r2SCAN on r2SCAN+rVV10 geometries predicts that a Cl atom (in AlCl2; bonded to Al, and to W of the surface) of the adsorbed product of the step AlCl3 → AlCl2* + Cl* on pristine W(110) (θ = 0.88 nm⁻²) (remark: the product may have lower forms) has a ground-state QTAIM charge of Cl of -0.75 e, an atoms-in-molecules (AIM) charge on Cl with the core vacancy present and its charge counted of -0.12 e and a Bader electrons gained by the adsorbate upon core-hole creation (overestimates the charge transfer) of 0.65.
r2SCAN on r2SCAN+rVV10 geometries predicts that a Cl atom (in ClGa; bonded to Ga) of reacted GaCl3 (split into ClGa (on Co) and 2 × Cl (on Co)) on pristine Co(0001) (θ = 1.19 nm⁻²) (remark: other products may be lower; a charge-transfer final state, so the main line may lie higher) has an atoms-in-molecules (AIM) charge on Cl with the core vacancy present and its charge counted of 0.05 e and a Bader electrons gained by the adsorbate upon core-hole creation (overestimates the charge transfer) of 0.84.
r2SCAN on r2SCAN+rVV10 geometries gives a Cl atom (in Cl2HSi; bonded to Si) of reacted SiHCl3 (split into Cl2HSi (on Cu and O) and Cl (on Cu)) on bare Cu<sub>2</sub>O (111) substrate (θ = 0.81 nm⁻²) (remark: another termination may be more stable; the surface is metastable, as it has a lower form; includes a rearrangement of the slab; other products may be lower; less sure, as electrons probably drifted into a level that the hole pulls down) an atoms-in-molecules (AIM) charge on Cl with the core vacancy present and its charge counted of 0.03 e and a Bader electrons gained by the adsorbate upon core-hole creation (overestimates the charge transfer) of 0.24.
r2SCAN on r2SCAN+rVV10 geometries predicts that a Cl atom (no bond to the surface; accepting 3 H bonds from O) of reacted HCl (split into Cl (with no bond to the surface) and H (on O)) on AlN(0001) with OH (θ = 3/4) and H<sub>2</sub>O (θ = 1/4) coadsorbed on separate top-layer Al atoms (θ = 1.00 nm⁻²) (remark: the slab has an unscreened polarization field; the surface is metastable, as it has a lower form; other products may be lower) has a ground-state QTAIM charge of Cl of -0.71 e, an atoms-in-molecules (AIM) charge on Cl with the core vacancy present and its charge counted of 0.07 e and a Bader electrons gained by the adsorbate upon core-hole creation (overestimates the charge transfer) of 0.22.
r2SCAN on r2SCAN+rVV10 geometries gives a Cl atom (bonded to Mo) of intact adsorbed MoCl5 on clean Si(100)-p(2×2) surface with asymmetric dimers (θ = 0.85 nm⁻²) (remark: may be in another magnetic state; at best metastable, as a reacted form is lower; less sure, as electrons probably drifted into a level that the hole pulls down) an atoms-in-molecules (AIM) charge on Cl with the core vacancy present and its charge counted of 0.09 e and a Bader electrons gained by the adsorbate upon core-hole creation (overestimates the charge transfer) of 0.69.
r2SCAN on r2SCAN+rVV10 geometries predicts that a Cl atom (bonded to H, and to Ti of the surface; donating an H bond to O) of intact adsorbed HCl on clean anatase TiO<sub>2</sub>(101) surface (θ = 0.86 nm⁻²) has a ground-state QTAIM charge of Cl of -0.43 e, an atoms-in-molecules (AIM) charge on Cl with the core vacancy present and its charge counted of 0.20 e and a Bader electrons gained by the adsorbate upon core-hole creation (overestimates the charge transfer) of 0.20.
r2SCAN on r2SCAN+rVV10 geometries predicts that a Cl atom (bonded to Si, and to Hf of the surface; Cl-Si 2.14 Å, Cl-surface Hf 2.96 Å) of intact adsorbed SiMeCl3 on hydroxylated monoclinic HfO2(-111), with 2.3 terminal OH and 2.3 bridging OH per nm² (coverage 0.76 per nm²) (remark: at best metastable, as a reacted form is lower) has a ground-state QTAIM charge of Cl of -0.74 e, an atoms-in-molecules (AIM) charge on Cl with the core vacancy present and its charge counted of -0.01 e and a Bader electrons gained by the adsorbate upon core-hole creation (overestimates the charge transfer) of 0.15.
r2SCAN on r2SCAN+rVV10 geometries predicts that a Cl atom (in Cl3Ti; bonded to Ti) of reacted TiCl4 (split into Cl3Ti (on Ge and Si) and Cl (on Si)) on p(2×2) asymmetric-dimer phase of clean Si<sub>0.5</sub>Ge<sub>0.5</sub>(100) (θ = 0.82 nm⁻²) (remark: one random arrangement of the alloy; other products may be lower; less sure, as electrons probably drifted into a level that the hole pulls down) has an atoms-in-molecules (AIM) charge on Cl with the core vacancy present and its charge counted of 0.08 e and a Bader electrons gained by the adsorbate upon core-hole creation (overestimates the charge transfer) of 0.53.
r2SCAN on r2SCAN+rVV10 geometries predicts that a Cl atom (in ClH2Si; bonded to Si) of the adsorbed product of the step SiH2Cl2 → SiH2Cl* + Cl* on pristine Cu(110) (θ = 0.93 nm⁻²) (remark: the product may have lower forms) has a ground-state QTAIM charge of Cl of -0.75 e, an atoms-in-molecules (AIM) charge on Cl with the core vacancy present and its charge counted of -0.08 e and a Bader electrons gained by the adsorbate upon core-hole creation (overestimates the charge transfer) of 0.65.
r2SCAN on r2SCAN+rVV10 geometries predicts that a Cl atom (bonded to W; Cl-W 2.29 Å) of intact adsorbed WCl5 on Mo(110)-(2×1) with 0.5 ML of O in threefold hollow sites (θ = 0.89 nm⁻²) (remark: partly dissociated, with a bond stretched by over 18%; at best metastable, as a reacted form is lower) has a ground-state QTAIM charge of Cl of -0.48 e.
DFT-r2SCAN gives interstitial Cl in RuO2 in P42/mnm (most stable site, Cl takes a site of O and pushes that atom out, Cl next to 3 Ru and 8 O, host O displaced off the lattice sites) (remark: run without spin, though r2SCAN would give the crystal moments) a Cl Bader charge of -0.39 e and a Cl Bader volume of 15.7 Å3.